{"compound": "Al6PN2As3", "space_group": "P31m", "method": "MACE-MPA-0 (machine-learned potential)", "speed of sound (longitudinal, polycrystalline) [km s⁻¹]": 6.362, "polycrystalline transverse sound velocity [km s⁻¹]": 3.167, "Debye temperature Θ_D from the average sound velocity [K]": 406.9}
{"compound": "tetragonal LaSn2Pb", "space_group": "P4/mmm", "method": "PBE", "speed of sound (longitudinal, polycrystalline) [km s⁻¹]": 3.172, "polycrystalline transverse sound velocity [km s⁻¹]": 1.701, "Debye temperature Θ_D from the average sound velocity [K]": 184.2}